At the hybrid DFT (HSE06) level, YIn3Sb2Se6 (#8) shows a mean distance from the Se site to its 6 nearest neighbours of 3.145 Å.